Compound; Symmetry; Method; Result
Y4Ru2Pd; R-3m; r2SCAN; "ħω_p 3.29 eV; Fermi-surface rms average of v_F 4.76 ×10⁵ m/s; bulk resistivity × electron mean free path 22.4 ×10⁻¹⁶ Ω m²; minimum plasma frequency 2.95 eV; maximum plasma energy ħω_p 3.45 eV; product of resistivity and electron mean free path along the most favourable axis 20.6 ×10⁻¹⁶ Ω m²"
Zn2InSiAs4; I-42m; r2SCAN; theoretical energy gap 0.00 eV